Simulation summary

5-layer MoS₂ with AbA BcB AbA BaB AcA stacking, sites lettered from the bottom, anions in capitals
functional: rev-vdW-DF2 with spin-orbit coupling
remark: not checked against measurements
average electrostatic potential at the atoms of layer 2 relative to those of layer 1 (layers numbered from the bottom): -51.1 mV
average electrostatic potential at the atoms of layer 3 relative to those of layer 2 (layers numbered from the bottom): 59.9 mV
average electrostatic potential at the atoms of layer 4 relative to those of layer 3 (layers numbered from the bottom): -0.1 mV
average electrostatic potential at the atoms of layer 5 relative to those of layer 4 (layers numbered from the bottom): -69.7 mV